Computed values

* Cu2Co3Pt (space group Cmmm): EAM (force field) (remark: doubtful: it relaxed to a cell whose proportions differ from the given one's by over 8%) volume 11.6 Å³/atom